Computed values

When Si on Hf's site near the interface of HfO2/SiO2 on Si(001) (1.9 Å into amorphous HfO₂ from interface 3 (the second SiO₂/HfO₂ interface), site bonded to 6 O) is calculated with HSE06 (remark: one site in one model; shallow levels aren't counted), the charge state stable for all Fermi levels in the Si band gap is 0.00 e. When the oxygen interstitial (O_i) in the vicinity of the Si(001)–SiO₂ interface (structural model 2) (0.0 Å into the Si from interface 1, bonded to 2 Si at charge 0) is calculated with HISS (remark: one site in one model; shallow levels aren't counted; the defect moves or rebonds away from this site), the charge state stable for all Fermi levels in the Si band gap is 0.00 e. We ran TASK on substitutional N on the Si site with added H near the Si₃N₄/Si(001) interface (2.1 Å deep in Si, measured from interface 1) (remark: one site in one model; shallow levels aren't counted; includes a wider rearrangement of the stack) and found that its charge state stable for all Fermi levels in the Si band gap is 0.00 e. We ran r²SCAN on a Si dangling bond (backed by three Si) with added OH near the Si₂N₂O/Si(001) interface (1.0 Å deep in Si, measured from interface 2) (remark: one site in one model; shallow levels aren't counted; a lower structure may be missing; its depth differs with its charge) and found that its charge state stable for all Fermi levels in the Si band gap is 0.00 e.